Computed values

Task: estimate the r2SCAN + SOC result for rhombohedral Ce2Fe17C3 [#166].
Answer: magnetic anisotropy energy density -0.35 MJ/m³ and magnetocrystalline energy -0.032 meV per magnetic atom

Task: estimate the DFT-r2SCAN result for tetragonal ZrAuSn2 [#129].
Answer: Au quadrupolar coupling constant C_Q (absolute value) 30.0 MHz and position of the highest-frequency peak in the gold NQR spectrum 15.0 MHz